formula; case; theory; remark; activation energy from the adsorbed state [eV]; energy of the activated complex with the isolated reactants taken as zero [eV]; transition-state energy relative to the adsorbed products [eV]
low-cristobalite SiO2(101) carrying 2.4 TMS-capped sites (OSiMe3) and 2.4 OH per nm²; reaction O-H* + AlMe3 → O-AlMe2* + CH4 (first ligand exchange), 1.63 nm² supercell; HSE06-D3(BJ)//r2SCAN+rVV10 with a CCSD(T) cluster correction; r2SCAN+rVV10 missed its lab check on barriers; 0.67; -0.32; 1.72